DFT results

With PET-OMat-S (machine-learned potential), we obtain for tetragonal Ba2 Cu1 Se6 W1 in I4/m a bulk modulus of 45 GPa.

With GGA-PBEsol, we obtain for a nanosheet of N1 Te2 Ti1 Zr1 a lattice constant a of 3.359 Å, a mean distance to the nearest neighbour of 2.468 Å, a height between the outermost atoms of 6.370 Å, a shortest distance from Te to its first shell of neighbours of 2.791 Å and a longest distance from Te to its first shell of neighbours of 2.932 Å.